Calculated properties

Calculations on a sheet of GeP (R-3m) (2 layers) with r2SCAN meta-GGA yield an E_vac − E_CBM of 4.64 eV.
With DFT-LDA, we obtain for a (0 1 0) slab of Zn2CdSe3 (Cc, monoclinic) (12.3-Å-thick slab) an E_vac − E_CBM of 4.56 eV.
With DFT (PBEsol), we obtain for a (1 0 0) slab of dimagnesium tricarbide (C2/m, monoclinic) (18.6-Å-thick slab) an E_vac − E_CBM of 3.25 eV.
Calculations on a neutral tin-on-titanium antisite defect (SnTi) in a sheet of TiSnO3 (supercell of 30 atoms) with HSE06 hybrid DFT yield an E_vac − E_CBM of 2.79 eV.